DFT results

Pb2SbVO6 [Amm2, No. 38], uniaxially strained by +2% along [010] by DFT (PBEsol) => net spin moment 0.14 μB per atom